First-principles data

amorphous HfO2 with 6.7 OH per nm², methoxo(methyl)bis(methylcyclopentadienyl)hafnium adsorbed on a full inhibitor layer of butanethiol (bound by BuSH + OH* → C4H9S* + H2O; 3.3 per nm²), 1.19 nm² cell by transition-state theory on ωB97M-V//r2SCAN+rVV10 (remark: not checked against measurements; one patch of a glass that a learned potential made; with estimated vibrations) => Arrhenius Ea for molecular desorption at 250 °C 1.14 eV, lg(k_des/s⁻¹), molecular desorption, T = 150 °C 5.2, lg(k_des/s⁻¹), molecular desorption, T = 250 °C 7.8, lg(k_des/s⁻¹), molecular desorption, T = 350 °C 9.6
methyl-functionalized amorphous SiO₂ (model of SiOCH) with 2.8 Si-CH₃/nm² and 1.4 OH/nm², 1,3-diisopropylimidazol-2-ylidene adsorbed, 1.45 nm² supercell by transition-state theory on r2SCAN+rVV10 (remark: not checked against measurements; one patch of a glass that a learned potential made; the slab may have a lower form) => Arrhenius Ea for molecular desorption at 250 °C 0.80 eV, lg(A/s⁻¹) for desorption of the undissociated molecule, T = 250 °C 18.6, lg(k_des/s⁻¹), molecular desorption, T = 150 °C 9.1, lg(k_des/s⁻¹), molecular desorption, T = 250 °C 10.9, lg(k_des/s⁻¹), molecular desorption, T = 350 °C 12.1, lg(k_des/s⁻¹), molecular desorption, T = 450 °C 13.0
bare Ru(0001), bis(ethylcyclopentadienyl)ruthenium adsorbed on a full inhibitor layer of HCOOH (bound by HCOOH → CHO2* + ½ H2; 7.6 per nm²), less one molecule per cell,, 1.57 nm² cell by transition-state theory on r2SCAN+rVV10 (remark: not checked against measurements; with estimated vibrations) => Arrhenius Ea for molecular desorption at 250 °C 0.78 eV, lg(A/s⁻¹) for desorption of the undissociated molecule, T = 250 °C 18.2, lg(k_des/s⁻¹), molecular desorption, T = 150 °C 8.9, lg(k_des/s⁻¹), molecular desorption, T = 250 °C 10.7, lg(k_des/s⁻¹), molecular desorption, T = 350 °C 11.9
amorphous Si3N4 with 4.3 NH2 and 4.3 NH per nm², MoO2Cl2 adsorbed on a full inhibitor layer of methanesulfonic acid (bound by MeSO3H + NH2* → CH3SO3* + NH3; 3.4 per nm²), less one molecule per cell,, 1.16 nm² cell by transition-state theory on rev-vdW-DF2//r2SCAN+rVV10 (remark: not checked against measurements; one patch of a glass that a learned potential made; the slab has a lower form; with estimated vibrations) => Arrhenius Ea for molecular desorption at 400 °C 0.92 eV, lg(k_des/s⁻¹), molecular desorption, T = 250 °C 9.3, lg(k_des/s⁻¹), molecular desorption, T = 400 °C 11.3, lg(k_des/s⁻¹), molecular desorption, T = 550 °C 12.6
clean (110) surface of molybdenum, Mo(CO)6 adsorbed on a full inhibitor layer of trimethoxy(phenyl)silane (bound by SiPh(OMe)3 → SiC9H13O3* + ½ H2; 1.3 per nm²), 1.54 nm² supercell by transition-state theory on r2SCAN+rVV10 (remark: not checked against measurements; with estimated vibrations) => Arrhenius Ea for molecular desorption at 250 °C 0.84 eV, lg(A/s⁻¹) for desorption of the undissociated molecule, T = 250 °C 20.5, lg(k_des/s⁻¹), molecular desorption, T = 150 °C 10.6, lg(k_des/s⁻¹), molecular desorption, T = 250 °C 12.5
amorphous Al2O3 with 7.2 OH per nm², WCl5 adsorbed on a full inhibitor layer of (dimethylamino)trimethylsilane (bound by SiMe3(NMe2) + H* → SiC3H9* + C2H7N; 2.7 per nm²), 1.11 nm² cell by transition-state theory on r2SCAN+rVV10 (remark: not checked against measurements; one patch of a glass that a learned potential made; the slab has a lower form; with estimated vibrations) => Arrhenius Ea for molecular desorption at 400 °C 0.53 eV, lg(A/s⁻¹) for desorption of the undissociated molecule, T = 400 °C 16.7, lg(k_des/s⁻¹), molecular desorption, T = 250 °C 11.5, lg(k_des/s⁻¹), molecular desorption, T = 400 °C 12.7
bare W(110), MoCl5 adsorbed on a full inhibitor layer of (dimethylamino)dimethyl(octyl)silane (bound by SiMe2(nOct)(NMe2) → SiC11H26N* + CH3*; 1.3 per nm²), 1.48 nm² cell by transition-state theory on optB88-vdW//r2SCAN+rVV10 (remark: not checked against measurements; the inhibitors move aside, over an unknown barrier; with estimated vibrations) => Arrhenius Ea for molecular desorption at 400 °C 5.26 eV, lg(k_des/s⁻¹), molecular desorption, T = 250 °C -32.0, lg(k_des/s⁻¹), molecular desorption, T = 400 °C -20.7, lg(k_des/s⁻¹), molecular desorption, T = 550 °C -13.6
clean (111) surface of copper, (diethylamino)trimethylsilane adsorbed, 0.88 nm² supercell by transition-state theory on rev-vdW-DF2//r2SCAN+rVV10 (remark: this method missed its lab check on desorption) => Arrhenius Ea for molecular desorption at 250 °C 0.62 eV, lg(k_des/s⁻¹), molecular desorption, T = 150 °C 10.2, lg(k_des/s⁻¹), molecular desorption, T = 250 °C 11.6, lg(k_des/s⁻¹), molecular desorption, T = 350 °C 12.6